At the RPA, on RPBE's structures level, a (001) slab of Ti4CN3 in I4/mmm (sites: 2) shows an adsorption energy of CO in the random phase approximation of 0.02 eV.